First-principles data

Crystal, Case, Theory, Remark, "Lower estimate of log10 of the relative uptake rate, Mo(110) vs. Si3N4, at T = 550 °C", "Orders of magnitude by which uptake on Mo(110) is faster than on Si3N4 at 550 °C, upper limit"
Mo(110) (bare) against a-Si3N4 terminated by NH2 at 4.3 per nm² and NH at 4.3 per nm², "initial uptake of MoCl5 after the inhibitor diethyl disulfide (100 Pa; a full layer wherever it stays), at 10 Pa precursor", transition-state theory on rev-vdW-DF2//r²SCAN+rVV10 (no better than guessing on published processes), "this method missed its lab check on sticking probabilities; first steps on ideal surfaces, not a film's selectivity; one patch of a glass that a learned potential made; the limits are for a further step that takes 1 s or no time; the slab has a lower form; this approach missed its lab check on selectivity; uptake on Mo(110) is rough; uptake on Si3N4 may be too high", 0.4, 1.4